r²SCAN gives HfZrC2 in No. 123 a density of states within about 0.2 eV of the Fermi level of 0.118 states/eV per atom.

HLE17 predicts that LaZn3Al in I4mm (-0.8% uniaxial strain along [110]) has a density of states within about 0.2 eV of the Fermi level of 0.645 states/eV per atom.

MS1 gives Pd6Te5S in No. 155 a calculated band gap of 0.00 eV.

r²SCAN gives Ge6Si5C3 in No. 8 (under 4 GPa pressure) a longest distance from Si to its first shell of neighbours of 2.325 Å and a change in volume of -3.273 %.